With RPBE+D4, we obtain for Cl diffusion along the coincidence interface of Cu(111) with two sheets of 2H-MoS2 (matched at 19:12 surface cells, rotated by 6.6°, MoS2 strained by -0.2% and -0.2%) (remark: the same calculation in r2SCAN missed its lab check; an idealized interface) an Em of the substitutional Cl–Cu vacancy pair along [1̄01] of 1.15 eV and an Em of the substitutional Cl–Cu vacancy pair along [12̄1] of 1.15 eV.

Calculations on Cl diffusion along the Σ27 (115)[1-10] symmetric tilt grain boundary in fcc Cu with RPBE (remark: the same calculation in r2SCAN missed its lab check) yield an Em of the substitutional Cl–Cu vacancy pair along [11̄0] of 0.66 eV, an Em of the substitutional Cl–Cu vacancy pair along [552̄] of 0.93 eV, a barrier to chlorine migration by an interstitial or interstitialcy mechanism along [11̄0] of 0.38 eV and a barrier to chlorine migration by an interstitial or interstitialcy mechanism along [552̄] of 1.25 eV.